Calculated properties

Compound; Symmetry; Case; Functional; Remark; Result; lab value
rhombohedral PbSr4O6; R-3c; -; r2SCAN meta-GGA; -; "threshold energy for strong absorption (10 per micrometer) 3.427 eV; optical reflectance for 589 nm light 12.94 %; refractive index at a wavelength of 589 nm 2.123; imaginary part of the refractive index at 589 nm 0.000; refractive index at a wavelength of 193 nm 2.153; imaginary part of the refractive index at 193 nm 1.316"; -
tetragonal ordered Ga0.25Al0.75As; I-42m; point defect Zn_{Al} (site 1 of 2), sublattice concentration 1/15; HSE06 hybrid DFT; -; "computed largest eigenvalue gap in the neighborhood of the Fermi level 2.036 eV; computed occupied-unoccupied gap 0.000 eV"; undoped Ga0.25Al0.75As (alloy, F-43m): band gap = 2.0 eV (300 K, indirect, Schottky barrier photoresponse)
orthorhombic Co7LiMn4Si4; Amm2; middle impurity pair; HSE06 hybrid DFT; -; "average DOS within approximately ±0.4 eV of the Fermi level 0.204 states/eV per atom; spin polarization around the Fermi energy 38.13 %; net spin magnetisation per cell 43.98 μ_B; highest spin magnetic moment among all atomic sites 3.700 μ_B"; -
monoclinic BiSbAs2; Pm; -; HSE06 hybrid DFT; -; average DOS within approximately ±0.4 eV of the Fermi level 0.102 states/eV per atom; -
CoTeMoO6; -; point defect Va_{Mo}^0 in a sheet, 36 atoms/cell; HISS; "not the ground state; doubtful"; ionization potential 8.46 eV; -
monoclinic barium iridium trioxide; C2/m; -; GAM; -; "average DOS within approximately ±0.4 eV of the Fermi level 0.450 states/eV per atom; spin polarization around the Fermi energy -26.43 %; highest spin magnetic moment among all atomic sites 0.649 μ_B"; -
Ti3MoAl2; P-3m1; neutral Al vacancy, 54-atom cell, from the pure elements; HSE06 hybrid DFT; doubtful: it includes the strain energy of another functional's geometry; formation energy 3.15 eV; -
monoclinic NbTaN; P2_1/m; -; r2SCAN meta-GGA; -; computed band-gap energy 0.00 eV; -